First-principles data

DFT (r2SCAN) predicts that InTiZr₂N (110) (P4/mmm, #123) (terminated by half a plane of Zr, with TiInN beneath) has an on-site magnetic moment μ of the outermost Ti atoms of 0.46 μB.
DFT (r2SCAN) gives AlMnSm₃S₇ (101̄0) (P6₃, #173) (terminated by half a plane of Mn, with 2 S beneath) (remark: 4f moments left out) an on-site magnetic moment μ of the outermost Mn atoms of 3.94 μB.
r2SCAN+rVV10 predicts that Eu₂PI (0001) (R3̄m, #166) (terminated by half a plane of I, with Eu beneath) has an on-site magnetic moment μ of the outermost Eu atoms of 6.79 μB.
DFT (r2SCAN) gives Pd₂CeAs₂ (103) (I4/mmm, #139) (Pd-terminated, with As beneath) an on-site magnetic moment μ of the outermost Ce atoms of 0.96 μB.